second transition state in the aqueous cleavage of the Ge-O bond of Ge(OH)3-OSiH3 (a cluster model of SiGe's oxide) by H3PO4, no further explicit waters, etchant at 1 mol/L, associative path; at this point: Ge-O breaks
functional: ωB97M-V/SMD//B3LYP-D4
Ge-O Wiberg bond order (bond to the leaving group): 0.10
intrinsic atomic orbital charge on the central Ge: 1.79 e
intrinsic atomic orbital charge on the leaving O: -0.87 e